Computed values

DFT-r2SCAN run on BaPa(PO4)2 [C2/c, No. 15] finished: number of electrons in occupied 5p states per Ba atom = 6.0, Ba 5p-band center vs. VBM (occupied states) = -13.62 eV, number of electrons in occupied 6d states per Pa atom = 1.4, Pa 6d-band center vs. VBM (occupied states) = -7.08 eV, number of electrons in occupied 5f states per Pa atom = 1.7, Pa 5f-band center vs. VBM (occupied states) = -2.06 eV